Q: What does r²SCAN give for Sc3AsSe2 [C2/m]?
A: The shear modulus is 53.3 GPa, the tensile modulus is 133 GPa, the Poisson's ratio is 0.24, the density is 4.97 g cm⁻³, the modulus of hydrostatic compression is 86.2 GPa and the universal elastic anisotropy (AU) is 0.68.

Task: estimate the r²SCAN result for hexagonal SrLaPt8B2 [P6/mmm, hexagonal].
Answer: shear modulus 67.7 GPa, tensile modulus 181 GPa, Poisson's ratio 0.34, density 15 g cm⁻³, modulus of hydrostatic compression 185 GPa and universal elastic anisotropy (AU) 0.24

Task: estimate the r²SCAN result for TaP2O7 [P21].
Answer: shear modulus 34.1 GPa, tensile modulus 87.2 GPa, Poisson's ratio 0.28, density 4.21 g cm⁻³, modulus of hydrostatic compression 48.1 GPa and universal elastic anisotropy (AU) 5.6

Q: What does r²SCAN give for orthorhombic Y3Ni4Sn2Si2 [Immm, orthorhombic]?
A: The shear modulus is 56.9 GPa, the tensile modulus is 146 GPa, the Poisson's ratio is 0.28, the density is 6.72 g cm⁻³, the modulus of hydrostatic compression is 112 GPa and the universal elastic anisotropy (AU) is 0.25.